First-principles data

According to ωB97M-V//ωB97X-D3(BJ), the gas-phase dissociative ionization e⁻ + BMe2(CH2Ph) → BMe2⁺ + CH2Ph + 2 e⁻ (remark: not checked against measurements) has a thermochemical threshold energy at 0 K of 9.84 eV.
At the PBE0-D3(BJ)//ωB97X-D3(BJ) level, the gas-phase ion-pair formation e⁻ + V(NMe2)3 → V(NMe2)2⁻ + NMe2⁺ (rearranged) + e⁻ (remark: not checked against measurements; a ground state's spin is unsure) shows a thermochemical threshold energy at 0 K of 8.48 eV.
At the B2GP-PLYP-D3(BJ)//ωB97X-D3(BJ) level, the gas-phase dissociative electron attachment e⁻ + NbCl4(NEtMe) → NbCl4 + NEtMe⁻ (remark: not checked against measurements) shows a thermochemical threshold energy at 0 K of 2.20 eV.
At the ωB97M-V//ωB97X-D3(BJ) level, the gas-phase dissociative electron attachment e⁻ + MnCp(C2H4)(CO)2 → Mn(C2H4)(CO)2 + Cp⁻ (remark: not checked against measurements; the double hybrid and the other functionals disagree) shows a thermochemical threshold energy at 0 K of 1.89 eV.
According to ωB97M-V//ωB97X-D3(BJ), the gas-phase ion-pair formation e⁻ + NbO(OH)(OiPr)2 → NbO(OH)(OiPr)⁻ + OiPr⁺ (rearranged) + e⁻ (remark: not checked against measurements) has a thermochemical threshold energy at 0 K of 9.31 eV.
At the B2GP-PLYP-D3(BJ)//ωB97X-D3(BJ) level, the gas-phase dissociative ionization e⁻ + P(NH2)(NHtBu)2 → P(NH2)(NHtBu)⁺ + NHtBu + 2 e⁻ (remark: not checked against measurements) shows a thermochemical threshold energy at 0 K of 8.68 eV.
At the ωB97M-V//ωB97X-D3(BJ) level, the gas-phase dissociative electron attachment e⁻ + Mg(EtCp)(NH2) → Mg(EtCp)⁻ + NH2 (remark: not checked against measurements) shows a thermochemical threshold energy at 0 K of 2.54 eV.
According to ωB97M-V//ωB97X-D3(BJ), the gas-phase dissociative ionization e⁻ + MoCl5(OSiMe3) → MoCl4(OSiMe3) + Cl⁺ + 2 e⁻ (remark: not checked against measurements; far from the other functionals) has a thermochemical threshold energy at 0 K of 13.95 eV.